First-principles data

Within r²SCAN, Cs₂ZnO₂ (space group Ibam) is found to have a static permittivity of 13.7.
Within r²SCAN+D3(BJ)-ATM, Li2In2Se3Te (space group C2) is found to have a static permittivity of 8.6.